Calculated properties

r²SCAN with semicore states gives an O atom (bonded to 2 In and 1 Ga at 1.83 to 2.25 Å) in a-InGaZnO4 (quenched sample no. 3, free of defects) (remark: such values missed their lab check; a learned potential made the glass) a ¹⁷O quadrupole coupling C_Q (eQV_zz/h) of 3.35 MHz.
HSE06-D3(BJ)//r²SCAN+rVV10 with a ωB97M-V cluster correction gives the etch step (*O)3Si(CH3) + HF(g) + NH3(g) → (*O)2SiF(CH3) + *OH + NH3(g) (HF breaking the Si-O back bond, with NH3 as the proton's relay) on a-SiO2 with Si-CH3 species at an areal density of 4.1 nm⁻² (four-coordinate Si site, Si-O = 1.61/1.64/1.66 Å and Si-C = 1.84 Å in the initial state, 1.66 Å bond dissociates, 1.45 nm² periodic cell) (remark: not checked against measurements; one patch of a glass that a learned potential made; one site of one small amorphous model) a coadsorption energy E_coads of both reactant molecules (negative = bound) of -1.12 eV.
r²SCAN+rVV10//rev-vdW-DF2 predicts that the reaction CHCHCHC* → CHCHC* + CH* on Ru(0001) (remark: not checked against measurements) has a surface reaction energy ΔE, each adsorbate in its own cell of -0.10 eV.
transition-state theory on r²SCAN+rVV10 gives the reaction O-[C3H9Si]* + HfCp2Me2 → O-Hf(C5H5)2Me* + [C3H9Si]Me (HfCp2Me2 = bis(cyclopentadienyl)dimethylhafnium) at a full inhibitor layer of (dimethylamino)trimethylsilane (bound by SiMe3(NMe2) + H* → SiC3H9* + C2H7N; 2.5 per nm²), less one molecule per cell, on a-HfO2 with an OH site density of 6.7 sites/nm² (1.19 nm² supercell, gas pressure 10 Pa) (remark: not checked against measurements; a higher saddle may lie on the way; an unconfirmed saddle; one patch of a glass that a learned potential made; with estimated vibrations) a lg(r_net / s⁻¹) per site, competing pathways excluded, T = 150 °C of -30.1, a lg(r_net / s⁻¹) per site, competing pathways excluded, T = 250 °C of -24.9 and a lg(r_net / s⁻¹) per site, competing pathways excluded, T = 350 °C of -21.3.